Simulation summary

formula  system  functional  remark  length of the shortest bond from bromine to surface tungsten [Å]  largest Br(adsorbate)–W(surface) bond distance [Å]  height along the surface normal, measured from the adsorbate-free slab's topmost heavy atom [Å]
adsorbate-free W (110) facet  Br atom (bonded to 3 W of the surface; one of 2 alike) of reacted TiBr4 (split into Br2Ti (on W) and 2 × Br (on W)), adsorbed at an areal density of 0.88/nm²  r2SCAN+rVV10  other products may be lower  2.66  2.74  2.1